DFT results

formula, system, theory, remark, "E_t − E_v (+6/+5), a-In2O3 [eV]"
an O vacancy with added NH near the interface of amorphous HfO2 on amorphous In2O3, 0.6 Å into the amorphous In2O3 from interface 1, HSE06, one site in one model; the passivant doesn't stay bonded at the defect; the defect moves or rebonds away from this site; includes a wider rearrangement of the stack; this method missed its lab check, 1.02